Computed values

At the HSE level, ordered CdAs1.75P0.25 (No. 1) shows a ρ of 5.145 g/cm3, a ⟨d_NN⟩ of 2.454 angstrom, a unit-cell edge length a of 5.534 angstrom, a cell length b of 5.669 angstrom, a c-axis length of 10.34 angstrom and a mean separation ⟨d⟩ between phosphorus and its 2 closest neighbors of 2.317 angstrom. At the r²SCAN level, ordered Hg0.75Cd0.25Te (No. 7) shows a ρ of 7.154 g/cm3, a ⟨d_NN⟩ of 2.844 angstrom, a unit-cell edge length a of 8.044 angstrom, a cell length b of 9.303 angstrom, a c-axis length of 8.050 angstrom and an angle between the a and c axes of the conventional cell of 109.3 degrees.